DFT results

Task: estimate the rev-vdW-DF2 result for the band of the Si-Si stretch of Si bonded to three Cl and Si (mixed with the symmetric Si-Cl stretch of Cl bonded to Si; one mode per cell) at the reacting site after the step O-SiMe3* + Si2Cl6 → O-Si(SiCl3)Cl2* + SiMe3Cl (earlier: SiMe3(NMe2) binds at O-H and loses NMe2 as HNMe2; SiCl3 = trichlorosilyl) on α-cristobalite SiO2(101) with 4.9 single silanols per nm² (1.6 nm² cell) (remark: such values missed their lab check in r2SCAN+rVV10; the product may have lower forms).
Answer: harmonic wavenumber 599 cm^-1